According to r2SCAN+rVV10, half-Heusler IrSnTa has an incompressibility of 203 GPa.
At the r2SCAN level, orthorhombic CaMg5Pd in Cmcm shows a crystal density of 2.80 g/cm3, an energy relative to competing phases of 18 meV/atom, a cohesive energy of 2.38 eV per atom and a total DOS at the Fermi energy of 0.40 per eV per atom.
At the perturbation theory (r2SCAN) level, tetragonal CuInTe2 (copper indium telluride) in I-42d (temperature: 300, bands: hse06, carriers: holes, doping: 19) shows a clamped-ion permittivity ε_∞ used for AMSET transport calculations of 11.8.
According to r2SCAN+rVV10, a (100) slab of orthorhombic VO2Cl (vanadium dioxide chloride) in Pnma has an ionization potential (IP) of 8.4 eV.
At the r2SCAN level, CsBa2Pd2Si15 in I-4m2 shows a shear modulus μ of 39 GPa and a Young modulus of 101 GPa.
At the r2SCAN level, Ta2Zn3Al14Ge in R-3m shows an atomic volume of 16 Å³ per atom.
According to r2SCAN, a (01-11) slab of trigonal AuIn3Li2Pd2Ti3 in P3m1 has an E_surf of 1.4 J/m2.
At the r2SCAN level, monoclinic AlNa2NbO5 in Cc shows a shear modulus μ of 58 GPa and a Young modulus of 147 GPa.
According to r2SCAN+rVV10, orthorhombic ZnSiAs2 (zinc silicon arsenide) in I212121 has a shear modulus μ of 49 GPa and a Young modulus of 121 GPa.
At the r2SCAN level, rhombohedral MnN8Sc4Zr3 in R-3m shows a shear modulus μ of 161 GPa and a Young modulus of 389 GPa.
At the HSE06 level, monoclinic Al2O3 (alumina) in Cm shows a magnetic moment of 0.0 μB/atom.
At the perturbation theory (r2SCAN) level, orthorhombic AuBiK2 in Cmcm (temperature: 600, bands: hse06, carriers: electrons, doping: 19) shows a clamped-ion permittivity ε_∞ used for AMSET transport calculations of 8.1.
At the Boltzmann equation in PET-OMat, on a structure that the potential relaxed and DFT didn't level, rhombohedral Mg7NiO8 in R-3m (temperature: 300) (remark: without scattering by spins) shows a mean phonon thermal conductivity κ_ph at 300 K from the Peierls-Boltzmann equation with a learned interatomic potential of 19.38 W m⁻¹ K⁻¹, a lattice thermal conductivity (LTC) along the highest-LTC direction, MLFF-based BTE, 300 K of 22.13 W m⁻¹ K⁻¹, a lowest directional lattice thermal conductivity at 300 K from the Boltzmann transport equation with a machine-learning interatomic potential of 13.89 W m⁻¹ K⁻¹, a κ_ph anisotropy ratio (max/min, 300 K, MLFF + BTE) of 1.59, a Tr(κ_L)/3 of the isotope-pure crystal at 300 K from the phonon Boltzmann equation with an ML interatomic potential of 20.93 W m⁻¹ K⁻¹ and a lattice thermal conductivity along the a axis at 300 K from the Boltzmann transport equation with a machine learning interatomic potential of 22.13 W m⁻¹ K⁻¹.
At the r2SCAN+rVV10 level, a (10-10) slab of rhombohedral (NO)(PF6) (nitrosonium hexafluorophosphate) in R3 (remark: perhaps lowered by a distortion) shows an E_surf of 0.2 J/m2.
At the r2SCAN level, the (10-11) surface of CrVN2 in P-3m1 shows an E_surf of 2.4 J/m2.
At the r2SCAN+rVV10 level, tetragonal Ag2SiTe4Zn in I-4 (temperature: 300) shows a c-axis lattice thermal conductivity at 300 K from the Boltzmann transport equation with r2SCAN of 0.98 W m⁻¹ K⁻¹.
At the r2SCAN level, orthorhombic Cd2O3Zn in Imm2 shows an enthalpy of formation of -1.3 eV per atom.
At the DD-RSH-CAM with spin-orbit coupling level, TlNbO2Br2 in Amm2 shows a computed DD-RSH-CAM minimum direct gap minus fundamental gap of 0.13 eV.
At the r2SCAN level, rhombohedral Al3Re4 in R-3 shows a crystal density of 13.86 g/cm3, an energy relative to competing phases of 301 meV/atom, a cohesive energy of 5.88 eV per atom and a total DOS at the Fermi energy of 0.83 per eV per atom.
According to r2SCAN, Tl2Ba2Mg11Sb2F34 in P-1 has a shear modulus μ of 34 GPa and a Young modulus of 85 GPa.
According to r2SCAN, a (103) slab of tetragonal NaZnSb (sodium zinc antimonide) in P4/nmm has an E_surf of 0.4 J/m2.
At the r2SCAN+rVV10 level, a (01-1) slab of triclinic Br5Na2Sb in P-1 shows an E_surf of 0.2 J/m2.
According to r2SCAN+U, orthorhombic Ca2Cu3O5 in Cmmm has a Λ_50 (r2SCAN+U phonon BTE, 300 K) of 8.6 nm and a four-phonon scattering fraction for heat-carrying modes at 300 K from the Boltzmann transport equation with r2SCAN+U of 15.6 %.
At the r2SCAN level, hexagonal AuGaO2 in P63/mmc shows an atomic volume of 12 Å³ per atom.